| Crystal | Space group | Method | Result |
|---|---|---|---|
| potassium nickel neptunium selenide KNiNpSe3 | P21/m | r²SCAN+rVV10 | nickel 3d density of states at the Fermi energy per eV per nickel atom 0.45; neptunium 6d density of states at the Fermi energy per eV per neptunium atom 0.062; neptunium 5f density of states at the Fermi energy per eV per neptunium atom 0.69; selenium 4p density of states at the Fermi energy per eV per selenium atom 0.11 |
| Zn3Ga3Al intermetallic | P63/m | DFT (r2SCAN) | zinc 3d density of states at the Fermi energy per eV per zinc atom 0.011; gallium 4s density of states at the Fermi energy per eV per gallium atom 0.12; gallium 4p density of states at the Fermi energy per eV per gallium atom 0.30; aluminum 3p density of states at the Fermi energy per eV per aluminum atom 0.25 |
| lanthanum hafnium antimonide La3HfSb5 | P63/mcm | r²SCAN+rVV10 | lanthanum 5d density of states at the Fermi energy per eV per lanthanum atom 0.18; lanthanum 4f density of states at the Fermi energy per eV per lanthanum atom 0.069; hafnium 5d density of states at the Fermi energy per eV per hafnium atom 0.36; antimony 5s density of states at the Fermi energy per eV per antimony atom 0.008; antimony 5p density of states at the Fermi energy per eV per antimony atom 0.30 |
| Lu2Fe3Si5 | P4/mnc | DFT (r2SCAN) | lutetium 5d density of states at the Fermi energy per eV per lutetium atom 0.27; lutetium 4f density of states at the Fermi energy per eV per lutetium atom 0.004; iron 3d density of states at the Fermi energy per eV per iron atom 0.66; silicon 3p density of states at the Fermi energy per eV per silicon atom 0.11 |
| MgRh2Al2 | P4/mbm | DFT (r2SCAN) | rhodium 4d density of states at the Fermi energy per eV per rhodium atom 0.31; aluminum 3p density of states at the Fermi energy per eV per aluminum atom 0.26 |
| scandium tungsten rhodium boride Sc2WRh5B2 | P4/mbm | DFT (r2SCAN) | scandium 3d density of states at the Fermi energy per eV per scandium atom 0.26; tungsten 5d density of states at the Fermi energy per eV per tungsten atom 1.52; rhodium 4d density of states at the Fermi energy per eV per rhodium atom 0.59; boron 2p density of states at the Fermi energy per eV per boron atom 0.20 |
| Cu5AuZnGa2 intermetallic | Cmc21 | DFT (r2SCAN) | copper 3d density of states at the Fermi energy per eV per copper atom 0.090; gold 5d density of states at the Fermi energy per eV per gold atom 0.084; zinc 3d density of states at the Fermi energy per eV per zinc atom 0.007; gallium 4s density of states at the Fermi energy per eV per gallium atom 0.080; gallium 4p density of states at the Fermi energy per eV per gallium atom 0.44 |
| barium indium zirconium oxide Ba2InZrO6 | P4/mmm | DFT (r2SCAN) | barium 5d density of states at the Fermi energy per eV per barium atom 0.030; indium 5s density of states at the Fermi energy per eV per indium atom 0.002; indium 5p density of states at the Fermi energy per eV per indium atom 0.013; zirconium 4d density of states at the Fermi energy per eV per zirconium atom 0.010; oxygen 2p density of states at the Fermi energy per eV per oxygen atom 0.77 |
| La4As2TeS | Imma | r²SCAN+rVV10 | sulfur 3p density of states at the Fermi energy per eV per sulfur atom 0.051 |
| La6FeIn2 intermetallic | I4/mmm | DFT (r2SCAN) | lanthanum 5d density of states at the Fermi energy per eV per lanthanum atom 0.64; lanthanum 4f density of states at the Fermi energy per eV per lanthanum atom 0.084; iron 3d density of states at the Fermi energy per eV per iron atom 0.26; indium 5s density of states at the Fermi energy per eV per indium atom 0.011; indium 5p density of states at the Fermi energy per eV per indium atom 0.75 |
| CrB | Cmcm | DFT (r2SCAN) | chromium 3d density of states at the Fermi energy per eV per chromium atom 0.98; boron 2p density of states at the Fermi energy per eV per boron atom 0.061 |
| platinum titanium nitride PtTi6N4 | Cmcm | DFT (r2SCAN) | platinum 5d density of states at the Fermi energy per eV per platinum atom 0.30; titanium 3d density of states at the Fermi energy per eV per titanium atom 0.68; nitrogen 2p density of states at the Fermi energy per eV per nitrogen atom 0.072 |
| lanthanum palladium copper phosphide La2Pd3CuP4 | P-4m2 | DFT (r2SCAN) | lanthanum 5d density of states at the Fermi energy per eV per lanthanum atom 0.25; lanthanum 4f density of states at the Fermi energy per eV per lanthanum atom 0.081; palladium 4d density of states at the Fermi energy per eV per palladium atom 0.21; copper 3d density of states at the Fermi energy per eV per copper atom 0.11; phosphorus 3p density of states at the Fermi energy per eV per phosphorus atom 0.26 |
| Zr6In5Al intermetallic | Immm | DFT (r2SCAN) | zirconium 4d density of states at the Fermi energy per eV per zirconium atom 0.88; indium 5s density of states at the Fermi energy per eV per indium atom 0.023; indium 5p density of states at the Fermi energy per eV per indium atom 0.17; aluminum 3p density of states at the Fermi energy per eV per aluminum atom 0.17 |
| NiGeSe | P21/c | DFT (r2SCAN) | nickel 3d density of states at the Fermi energy per eV per nickel atom 0.17; germanium 4s density of states at the Fermi energy per eV per germanium atom 0.033; germanium 4p density of states at the Fermi energy per eV per germanium atom 0.059; selenium 4p density of states at the Fermi energy per eV per selenium atom 0.11 |
| CaZn17Al intermetallic | R3m | DFT (r2SCAN) | calcium 3d density of states at the Fermi energy per eV per calcium atom 0.57; zinc 3d density of states at the Fermi energy per eV per zinc atom 0.008; aluminum 3p density of states at the Fermi energy per eV per aluminum atom 0.52 |
| Sc2RuSn intermetallic | P4/mmm | DFT (r2SCAN) | scandium 3d density of states at the Fermi energy per eV per scandium atom 0.21; ruthenium 4d density of states at the Fermi energy per eV per ruthenium atom 0.24; tin 5s density of states at the Fermi energy per eV per tin atom 0.081; tin 5p density of states at the Fermi energy per eV per tin atom 0.29 |
| scandium indium sulfide Sc3InS | Pm-3m | DFT (r2SCAN) | scandium 3d density of states at the Fermi energy per eV per scandium atom 0.72; indium 5s density of states at the Fermi energy per eV per indium atom 0.00; indium 5p density of states at the Fermi energy per eV per indium atom 0.016; sulfur 3p density of states at the Fermi energy per eV per sulfur atom 0.030 |
| Sc4Pt2Cu intermetallic | R-3m | DFT (r2SCAN) | scandium 3d density of states at the Fermi energy per eV per scandium atom 0.73; platinum 5d density of states at the Fermi energy per eV per platinum atom 0.15; copper 3d density of states at the Fermi energy per eV per copper atom 0.18 |
| Hf2Pd2Au intermetallic | Cmcm | DFT (r2SCAN) | hafnium 5d density of states at the Fermi energy per eV per hafnium atom 0.76; palladium 4d density of states at the Fermi energy per eV per palladium atom 0.10; gold 5d density of states at the Fermi energy per eV per gold atom 0.17 |
| Y2Pt3Zn intermetallic | Fmmm | DFT (r2SCAN) | yttrium 4d density of states at the Fermi energy per eV per yttrium atom 0.75; platinum 5d density of states at the Fermi energy per eV per platinum atom 0.31; zinc 3d density of states at the Fermi energy per eV per zinc atom 0.012 |
| YCu6Zn6 | Immm | DFT (r2SCAN) | yttrium 4d density of states at the Fermi energy per eV per yttrium atom 1.42; copper 3d density of states at the Fermi energy per eV per copper atom 0.10; zinc 3d density of states at the Fermi energy per eV per zinc atom 0.008 |
| ZrNiSb | F-43m | DFT (r2SCAN) | zirconium 4d density of states at the Fermi energy per eV per zirconium atom 0.92; nickel 3d density of states at the Fermi energy per eV per nickel atom 0.44; antimony 5s density of states at the Fermi energy per eV per antimony atom 0.013; antimony 5p density of states at the Fermi energy per eV per antimony atom 0.18 |
| TiCu2Au3 | P4/mmm | DFT (r2SCAN) | titanium 3d density of states at the Fermi energy per eV per titanium atom 1.28; copper 3d density of states at the Fermi energy per eV per copper atom 0.097; gold 5d density of states at the Fermi energy per eV per gold atom 0.10 |
| YMnFe4 intermetallic | F-43m | DFT (r2SCAN) | yttrium 4d density of states at the Fermi energy per eV per yttrium atom 0.74; manganese 3d density of states at the Fermi energy per eV per manganese atom 0.99; iron 3d density of states at the Fermi energy per eV per iron atom 0.96 |
| Th6TcIn2 intermetallic | P-62m | DFT (r2SCAN) | thorium 6d density of states at the Fermi energy per eV per thorium atom 0.70; thorium 5f density of states at the Fermi energy per eV per thorium atom 0.23; technetium 4d density of states at the Fermi energy per eV per technetium atom 0.34; indium 5s density of states at the Fermi energy per eV per indium atom 0.066; indium 5p density of states at the Fermi energy per eV per indium atom 0.38 |
| La2CoCu | Amm2 | DFT (r2SCAN) | lanthanum 5d density of states at the Fermi energy per eV per lanthanum atom 0.82; lanthanum 4f density of states at the Fermi energy per eV per lanthanum atom 0.081; cobalt 3d density of states at the Fermi energy per eV per cobalt atom 0.39; copper 3d density of states at the Fermi energy per eV per copper atom 0.050 |
| nickel bismuthide | Cmcm | DFT (r2SCAN) | nickel 3d density of states at the Fermi energy per eV per nickel atom 0.69; bismuth 6s density of states at the Fermi energy per eV per bismuth atom 0.060; bismuth 6p density of states at the Fermi energy per eV per bismuth atom 0.41 |
| Ce4ON3 | Cmmm | DFT (r2SCAN) | cerium 5d density of states at the Fermi energy per eV per cerium atom 0.26; cerium 4f density of states at the Fermi energy per eV per cerium atom 0.76; oxygen 2p density of states at the Fermi energy per eV per oxygen atom 0.016; nitrogen 2p density of states at the Fermi energy per eV per nitrogen atom 0.026 |
| LaVSi3 | P63/mmc | DFT (r2SCAN) | lanthanum 5d density of states at the Fermi energy per eV per lanthanum atom 0.076; lanthanum 4f density of states at the Fermi energy per eV per lanthanum atom 0.028; vanadium 3d density of states at the Fermi energy per eV per vanadium atom 0.42; silicon 3p density of states at the Fermi energy per eV per silicon atom 0.062 |
| Cu15Zn4In | P4/mmm | DFT (r2SCAN) | copper 3d density of states at the Fermi energy per eV per copper atom 0.088; zinc 3d density of states at the Fermi energy per eV per zinc atom 0.006; indium 5s density of states at the Fermi energy per eV per indium atom 0.083; indium 5p density of states at the Fermi energy per eV per indium atom 0.41 |
| V5W4Al intermetallic | P4/mmm | DFT (r2SCAN) | vanadium 3d density of states at the Fermi energy per eV per vanadium atom 0.70; tungsten 5d density of states at the Fermi energy per eV per tungsten atom 0.43; aluminum 3p density of states at the Fermi energy per eV per aluminum atom 0.11 |